one additional N atom incorporated in an amorphous Ru37Ta37N26 matrix, in one cell, at the most stable site, with nearby atoms Ru 2.00, Ta 2.04, Ta 2.05, Ta 2.06 Å away, without zero-point energy by r²SCAN (remark: not checked against measurements; a learned potential made the glass) => solution energy at the most stable site (per atom, from N2 gas) -1.46 eV
an extra N atom in amorphous Ta50C25N25, in one cell, at the most stable site, with nearby atoms Ta 2.02, Ta 2.06, Ta 2.12, Ta 2.27, Ta 2.58 Å away, without zero-point energy by RPBE on rescaled r²SCAN geometries (remark: not checked against measurements; a cell of the glass isn't fully settled; a most stable site has a host atom moved to another place, and a lower one may have been missed; a learned potential made the glass) => solution energy at the most stable site (per atom, from N2 gas) -1.53 eV
one additional H atom incorporated in an amorphous Ta50C25N25 matrix, in one cell, at the most stable site, with nearby atoms Ta 1.91, Ta 2.01, Ta 2.02 Å away, without zero-point energy by r²SCAN (remark: not checked against measurements; a learned potential made the glass) => solution energy at the most stable site (per atom, from H2 gas) -0.60 eV
one additional Br atom incorporated in an amorphous Ta2N matrix, in one cell, at the most stable site, with nearby atoms Ta 2.64, Ta 2.66, Ta 2.73, Ta 2.77, Ta 2.90, Ta 3.29, Ta 3.29 Å away, without zero-point energy by r²SCAN (remark: not checked against measurements; a site's energy may be too low, if the glass itself settled; a most stable site has a host atom moved to another place, and a lower one may have been missed; a learned potential made the glass) => solution energy at the most stable site (per atom, from Br2 gas) -0.16 eV
an extra O atom in amorphous Ta50Si20N30, in one cell, at the most stable site, with nearby atoms Ta 2.09, Ta 2.11, Ta 2.15, Ta 2.20 Å away, without zero-point energy by PBEsol on rescaled r²SCAN geometries (remark: not checked against measurements; the glass itself settled at a site, which makes this unsure; a site's energy may be too low, if the glass itself settled; a most stable site has a host atom moved to another place, and a lower one may have been missed; a learned potential made the glass) => solution energy at the most stable site (per atom, from triplet O2 gas) -3.81 eV
an extra H atom in amorphous Ru72B28, in one cell, at the most stable site, with nearby atoms Ru 1.81, Ru 1.88, Ru 1.93, Ru 2.16 Å away, without zero-point energy by PBEsol on rescaled r²SCAN geometries (remark: the same calculation in r2SCAN missed its lab check on diffusion barriers; a learned potential made the glass) => solution energy at the most stable site (per atom, from H2 gas) -0.21 eV
an extra Br atom in amorphous WSi2, mean over cells, without zero-point energy by RPBE on rescaled r²SCAN geometries (remark: not checked against measurements; the glass itself settled at a site, which makes this unsure; a site's energy may be too low, if the glass itself settled; a most stable site has a host atom moved to another place, and a lower one may have been missed; a learned potential made the glass) => solution energy at the most stable site (per atom, from Br2 gas) 1.76 eV
one additional He atom incorporated in an amorphous Ti35Al15N50 matrix, in one cell, at the most stable site, with nearby atoms N 2.40, N 2.44, N 2.47, Al 2.51, N 2.64, Al 2.73, N 2.73, Al 2.86, Ti 2.92, Ti 2.94, Ti 2.97, Ti 2.98, Ti 3.17, Ti 3.47, Ti 3.69 Å away, without zero-point energy by r²SCAN (remark: not checked against measurements; the glass itself settled at a site, which makes this unsure; a learned potential made the glass) => solution energy at the most stable site (per atom, from He gas) 0.65 eV
one additional He atom incorporated in an amorphous Ti37Al27C36 matrix, mean over cells, without zero-point energy by PBEsol on rescaled r²SCAN geometries (remark: not checked against measurements; a site's energy may be too low, if the glass itself settled; a cell of the glass isn't fully settled; a most stable site has a host atom moved to another place, and a lower one may have been missed; a learned potential made the glass) => solution energy at the most stable site (per atom, from He gas) 1.37 eV
one additional F atom incorporated in an amorphous W64B20N16 matrix, mean over cells, without zero-point energy by r²SCAN (remark: not checked against measurements; a most stable site has a host atom moved to another place, and a lower one may have been missed; a site's energy may be too low, if the glass itself settled; a cell of the glass isn't fully settled; a learned potential made the glass) => solution energy at the most stable site (per atom, from F2 gas) -2.59 eV
one additional F atom incorporated in an amorphous Ta50C25N25 matrix, in one cell, at the most stable site, with nearby atoms Ta 2.24, Ta 2.25, Ta 2.27, Ta 2.52, N 2.57 Å away, without zero-point energy by PBEsol on rescaled r²SCAN geometries (remark: not checked against measurements; the glass itself settled at a site, which makes this unsure; a most stable site has a host atom moved to another place, and a lower one may have been missed; a learned potential made the glass) => solution energy at the most stable site (per atom, from F2 gas) -3.54 eV